DFT results

When Si3N4(0001) (β phase, NH2: 6.0 nm⁻², NH: 6.0 nm⁻²) is calculated with r2SCAN on r2SCAN+rVV10 geometries, the electronic dielectric constant (in the middle of a thin slab, along its normal) is 4.1.
When dried amorphous SiO2, with strained, exposed Si and 1.4 free OH per nm² is calculated with r2SCAN on r2SCAN+rVV10 geometries (remark: one small patch, and a learned potential made the glass; the surface is metastable, as it has a lower form), the electronic dielectric constant (in the middle of a thin slab, along its normal) is 2.3.
When amorphous InGaZnO4 of low density (4.75 g/cm³) is calculated with DD-PBE0 (remark: a learned potential made the glass), the electronic dielectric constant is 2.97.
When AlN(10-10), with one F on each top Al and one H on each top N is calculated with r2SCAN on r2SCAN+rVV10 geometries, the electronic dielectric constant (in the middle of a thin slab, along its normal) is 4.1.